DFT results

Substitutional Cl on the S site in Ag2In2SSe3 [No. 5] (1-in-4 replacement) was studied in HSE06 (remark: doubtful: it includes the strain energy of another functional's geometry), where its energy of substitution equals 0.70 eV.

Within r2SCAN, a (11-20) slab of magnesium lead tin sulfide MgPbSnS3 [No. 156] (d_slab = 9.9 Å) (remark: doubtful: it includes the strain energy of another functional's geometry) is found to have a specific surface energy of 0.36 J m⁻².

Within r2SCAN, the (11-20) surface of MgYRh4Sb2 [R-3m] (8.9 Å film) is found to have a mean nearest-neighbour distance of 2.636 Å, a slab thickness d between the centres of the outermost atoms of 6.849 Å and a shortest interatomic contact of 2.498 Å.

Within HSE06, Ru substituting for Rh in RhPtGe2 [Pmn21] (1 in 8) is found to have a N(E) within ~0.4 eV of E_F of 0.142 states/eV per atom.